crystal	system	method	remark	lattice thermal conductivity κ_L at 300 K in the mass-only approximation for defect scattering [W m⁻¹ K⁻¹]	κ_L (300 K, defect IFC perturbation only) [W m⁻¹ K⁻¹]
zinc-blende SiC	Ru dopant on a C site, charge q = 0, n_def = 1×10²⁰ cm⁻³	HSE06 (partly with r²SCAN force constants) + T-matrix and Boltzmann transport	the same calculation in r2SCAN missed its lab check; may not be converged in the phonon mesh; from a small supercell, whose images affect the defect strongly	212	278